DFT results

crystal & symmetry & system & theory & remark & electron work function [eV] \\
\hline
MgAuSb & - & slab model of the (110) surface, roughly 11 angstroms thick, using the ordered phase's crystallographic axes, outermost magnesium atoms replaced by zinc & vdW-DF2 & - & 4.32 \\
Ti2ZnGe3 & - & (110) film, about 8 Å thick (on the ordered crystal's own axes), with Hf for the outermost Ti & vdW-DF-cx & - & 3.93 \\
hexagonal Cu11Al & No. 189 & (10-10)-oriented surface, slab thickness = 7.6 Å & r²SCAN+D3(BJ) & - & 4.43 \\
rhombohedral Y2Pt6Si & No. 166 & (0001)-oriented surface, slab thickness = 5.8 Å & AM05 & - & 4.67 \\
MgFe2 & P63/mmc & (10-10) surface, 4.1 Å film & GGA-PBEsol & - & 3.85 \\
orthorhombic Ta6Cr5Mn & No. 71 & (0 0 1)-oriented surface, slab thickness = 6.5 Å & rMS-RPBEl & - & 4.50 \\
CoNiCu4 & P3m1 & (11-20) surface, 6.2 Å film & r²SCAN & - & 4.38 \\
monoclinic PtAgO2 & No. 10 & (0 0 1)-oriented surface, slab thickness = 8.4 Å & r²SCAN & - & 5.75 \\
tetragonal ScRhPtIn & No. 119 & (1 0 0)-oriented surface, slab thickness = 12.8 Å & mBEEF & - & 4.11 \\
WCrFeAl & F-43m & (110) surface, 4.1 Å film & HSE & doubtful & 4.95 \\
tetragonal La2Y4Sn3O2 & No. 139 & (1 0 1)-oriented surface, slab thickness = 4.6 Å & HISS & - & 2.74 \\
Hf3PtCu2Zn3 & P-62m & (10-10) surface, 17.7 Å film & HSE & - & 3.85 \\
rhombohedral Ir2Ni3 & No. 166 & (10-11)-oriented surface, slab thickness = 9.1 Å & LDA & - & 4.89 \\
Ta2NbAl2 & - & slab model of the (100) surface, ≈14-Å-thick layer, indices in the ordered crystal's lattice basis & HSE & - & 4.37 \\
CaNbRh2 & - & slab model of the (110) surface, roughly 9 angstroms thick, using the ordered phase's crystallographic axes, outermost calcium atoms replaced by lithium & LDA & - & 4.30 \\
tetragonal W4Mo5 & No. 139 & (1 1 0)-oriented surface, slab thickness = 20.0 Å & r²SCAN & - & 4.63 \\